Calculated properties

K3AgTe2 (Ibam); r²SCAN; mean atomic volume: 43.0 Å^3/atom
Gd2RuO5 (P21/c); r²SCAN; mean atomic volume: 12.0 Å^3/atom
Co4Rh7Zn2Ga6Ge (P4/mmm); r²SCAN; mean atomic volume: 13.1 Å^3/atom
Ti3ON3 (I-43m); PBEsol+DMFT at 600 K; smaller of the magnetic-ion shares of the valence and conduction band edge states in DMFT, taken as 0 when no gap exists or a wide band sets it: 0.00 %
Cs₁₀CrAs₁₄O₄I₂ (P1, #1); r2SCAN+rVV10; formation energy per atom: -1.02 eV/atom
CuCo3O4 (C2/m); r2SCAN+U; mass density: 6.50 g/cm³; signed distance to the hull of all other phases (positive above): 56 meV atom⁻¹
NaSrNb₃Te₃O₁₈ (P3̄m1, #164); PBEsol; modulus of elasticity in shear: 83.5 GPa; Young modulus: 195 GPa
TcCo2Zn (I4/mmm); PBEsol; mean atomic volume: 11.6 Å^3/atom
(113)-oriented intermetallic Ti₂CrGa₅ surface (P4/mmm, #123); r²SCAN; surface energy γ: 1.25 J/m²
SnMoN2 (Pbca); r2SCAN+rVV10; total magnetic moment per atom: 0.00 μB/atom
SrZnTe2 (Pmn21), no spin; r²SCAN; mean atomic volume: 33.2 Å^3/atom
Mn6AlVO16 (Fmmm); r2SCAN+U; formation energy per atom: -2.05 eV/atom
Sr₂YSnN₃ (strontium yttrium tin nitride) (P2₁/m, #11); r²SCAN; mean atomic volume: 19.1 Å^3/atom
Yb₂MoN₄ (ytterbium molybdenum nitride) (Fd3̄m, #227); r²SCAN; maximum local magnetic moment: 0.78 Bohr magnetons; spontaneous magnetization: 0.00 T; magnitude of the spin polarisation P at the Fermi energy: 0.00 %; energy of the lowest non-ferromagnetic order relative to the ferromagnetic state: -10 meV per magnetic atom
CuAl2O4 (C2/m); r2SCAN+U+rVV10; total magnetic moment per atom: 0.00 μB/atom
intermetallic FeCo₃ (Fm3̄m, #225), double counting: fixed, kelvin: 600; r2SCAN+DMFT at 600 K with a fixed double counting, paramagnetic; DMFT-calculated electronic gap of the paramagnet: 0.0 eV; maximum persistent local magnetic moment along one axis in the paramagnetic state (DMFT): 2.20 Bohr magnetons; largest instantaneous local magnetic moment along one axis from DMFT: 2.58 Bohr magnetons